low-density a-InGaZnO4 (ρ = 5.53 g/cm³), O atom (bonded to 3 Ga; 2.83 Å from the defect) at an O vacancy (charge 0; the missing O was bonded to 1 In, 1 Ga and 1 Zn; nearest metals Zn at 2.2 Å, In at 2.2 Å, Ga at 2.6 Å, Zn at 3.2 Å and Zn at 3.3 Å) / HSE06 on r2SCAN geometries (remark: such values missed their lab check; a learned potential made the glass; it may ionize in a larger cell; the sign means little, as η is near 1) / C_Q (e²qQ/h) of ¹⁷O -3.74 MHz